polar orthorhombic HfO2 (space group 29) with cation-site Sc at 6.25% and compensating O vacancies on 1.56% of the O sublattice (unstressed, one Hf30Sc2O63 special quasi-random structure, single-domain, long axis labelled 1, positive 3 along the polarization relative to the fluorite parent phase) was studied in DFT-HSE06 (remark: not checked against measurements), where its d33 piezoelectric coefficient equals -1.4 pm/V, its d31 piezoelectric coefficient equals -3.5 pm/V, its d32 piezoelectric coefficient equals -1.5 pm/V, its d15 piezoelectric coefficient equals -3.2 pm/V, its d24 piezoelectric coefficient equals 5.6 pm/V and its d33,f (clamped film, along c) equals -2.80 pm/V.
an antiparallel bilayer of GaSe-type AlTe on InSe in AbbA CbbC stacking (stacking listed bottom to top, anions in uppercase, layers strained to a common in-plane lattice constant) was studied in HSE06-D3(BJ) on r2SCAN+rVV10 geometries (remark: not checked against measurements; sensitive to the layer spacing, which this method didn't relax), where its energy relative to AbbA BaaB stacking equals -8.91 meV per unit cell.
Within DFT-r2SCAN, a Zn atom (neighbours O at 1.87, 1.92, 2.08 and 2.44 Å; nearest metal Ga at 3.10 Å; 2.49 Å from the defect) at an O vacancy (charge +2; the missing O was bonded to 1 In, 2 Ga and 1 Zn; nearest metals Ga at 2.4 Å, Zn at 2.5 Å, In at 2.5 Å, Ga at 2.8 Å and Ga at 3.6 Å) in amorphous In-Ga-Zn oxide (In:Ga:Zn = 1:2:1) (remark: not checked against measurements; a learned potential made the glass; without the cell's charged background, about 0.2 eV higher per unit of positive charge; with the core hole its sign may differ) is found to have an initial-state Zn 1s core-level binding energy shift relative to the Zn average in the defect-free film of 0.75 eV and a Zn 1s binding energy shift without final-state effects, relative to the same atom in the absence of the defect of 0.87 eV.
The reaction [C2H3O2]* + Hf(OtBu)4 → OtBu* + [C2H3O2]Hf(OtBu)3 (Hf(OtBu)4 = tetrakis(tert-butoxo)hafnium) at a full inhibitor layer of acetic acid (bound by AcOH + OH* → C2H3O2* + H2O; 3.4 per nm²) on a-SiO2 with an OH site density of 4.1 sites/nm² (surface cell area 1.45 nm², p = 10 Pa) was studied in transition-state theory on r2SCAN+rVV10 (remark: not checked against measurements; an unconfirmed saddle; one patch of a glass that a learned potential made; the slab has a lower form; with estimated vibrations), where its log10(ν / s⁻¹) of the reaction out of the adsorbed state at 250 °C equals 13.1 and its log10 of the first-order rate constant for reaction of the adsorbed species, in s⁻¹, at 250 °C equals 1.8.
Sc segregated to the Σ3 (111)[1-10] symmetric tilt GB in body-centred cubic Mo (substitutional solute on the Mo site, 1.45 atoms nm⁻²) was studied in r2SCAN + Landauer transport (remark: this method missed its lab check on pure metals' clean boundaries; may not be converged), where its solute-induced increase in specific grain boundary resistance equals -0.003 fΩ m², its resistance-area product equals 0.784 fΩ m², its mean electron reflectivity equals 48.7 % and its G/A (Landauer) equals 0.6213 ×10¹⁵ S/m².
Within PBEsol on r2SCAN geometries, the (110) antiphase boundary in AlIr (Pm-3m) (fault vector 1/2[1-11], laterally relaxed away from the ideal geometry, at 2% biaxial tension in the fault plane) (remark: the same calculation in r2SCAN missed its lab check) is found to have a fault energy per unit area of 589 mJ/m².
a polar o-phase (Pca21) Hf0.5Zr0.5O2 (011) film with 8 layers of metal ions and vacuum on both sides (polar axis: c, ordering: alternate Hf/Zr planes, surface substitution: O → NH, count on each face: 3 per 37 Å² cell) was studied in LDA on r2SCAN+rVV10 geometries (remark: not checked against measurements; includes the effect of the field from its faces' net charge; it may have no barrier to the lower form; rough, as the bare film leaves this phase; only metastable), where its substitution energy relative to the clean slab, per O replaced by NH, with NH3 as reactant and H2O as by-product (negative if exothermic) equals 1.214 eV.
Within RPBE on rescaled r2SCAN geometries, a freestanding (111) thin film (t = 1.72 nm) of NZr (Fm-3m) (13 atomic planes, top and bottom surfaces terminated by zirconium) (remark: not checked against measurements) is found to have an energy ΔE above the bulk crystal at T = 0 K with Zr metal as the reservoir for atoms in excess of stoichiometry of 0.142 eV per atom and an excess energy per unit nominal surface area at 0 K with metallic zirconium as the reference for surplus atoms of 1.61 J m-2.
The reaction HfI4 → HfI4* (between the inhibitors) at a full inhibitor layer of (dimethylamino)trimethylsilane (bound by SiMe3(NMe2) + H* → SiC3H9* + C2H7N; 2.5 per nm²), less one molecule per cell, on a-HfO2 with an OH site density of 6.7 sites/nm² (surface cell area 1.19 nm², p = 10 Pa) was studied in transition-state theory on ωB97M-V//r2SCAN+rVV10 (remark: not checked against measurements; a higher saddle may lie on the way; a lower path may exist; from a constrained structure, not a true saddle; one patch of a glass that a learned potential made; the top may be a constrained point on the way into the layer; with estimated vibrations), where its log10 of the first-order rate constant for reaction of the adsorbed species, in s⁻¹, at 250 °C equals 1.8.
The reaction C2H3O2* + H2O → AcOH + OH* at a full inhibitor layer of acetic acid (bound by AcOH → C2H3O2* + ½ H2; 7.4 per nm²) on bare tungsten(110) (surface cell area 1.48 nm², p = 10 Pa) was studied in transition-state theory on optB88-vdW//r2SCAN+rVV10 (remark: r2SCAN+rVV10 missed its lab check on layers' densities and losses; a higher saddle may lie on the way; an unconfirmed saddle; an upper limit; the loss may only thin the layer), where its log10 of the net turnover frequency in s⁻¹ at 150 °C, neglecting competing reactions equals -26.2, its log10 of the net turnover frequency in s⁻¹ at 250 °C, neglecting competing reactions equals -21.1, its log10 of the net turnover frequency in s⁻¹ at 350 °C, neglecting competing reactions equals -17.7 and its log10 of the net turnover frequency in s⁻¹ at 450 °C, neglecting competing reactions equals -15.2.
Within r2SCAN molecular dynamics, one impact of a neutral 25 eV He atom on bare Si(100), with buckled dimers (p(2×2)) (incident along the normal, on a line that passes 1.79 Å from Si at the top and 0.84 Å from Si 1.4 Å below the top, slab at 0 K, depths below the host's highest atom, negative above it) (remark: one trajectory, not a mean) is found to have a projectile–nearest-atom separation at 453.6 fs of 2.05 Å.
interstitial Li in amorphous SiO2 (total charge +1, sample mean over the set of cells) was studied in HSE06 on r2SCAN geometries (remark: the same calculation in r2SCAN missed its lab check; a learned potential made the glass), where its barrier to diffuse 10 Å from its lowest-energy site equals 0.61 eV.